Calculated properties

PET-OMAD-S (machine-learned potential) run on cubic BiIrZr (space group F4̄3m, #216) finished: shear modulus (Hill average) = 42.22 GPa, Young's modulus (Hill average) = 114.4 GPa, elastic constant C11 = 188.1 GPa, elastic constant C12 = 103.2 GPa, elastic constant C44 = 42.08 GPa, Poisson's ratio (Hill average) = 0.355
B3LYP run on tetragonal RbCl₂F (space group P4/mmm, #123), under uniaxial strain of +0.5% in the [100] direction finished: volume = 29.0 Å³/atom